Simulation summary

compound; case; functional; remark; defect-induced shift in the Si 2p binding energy of the same atom [eV]
SiO2 on Si(001) under 1.5% biaxial tension; "Si atom (bonded to 1 O at 1.66 Å and 2 Si at 2.38 Å; 1.5 Å from the defect's centre; 0.9 Å into the Si from the interface) at an O vacancy (charge 0; 0.3 Å into the Si from the interface) in a stack"; HSE06 ΔSCF; "atoms' shifts narrowly missed their lab check; one small model of the interface; the frozen core made Si's shifts 12% too large in test molecules"; -0.65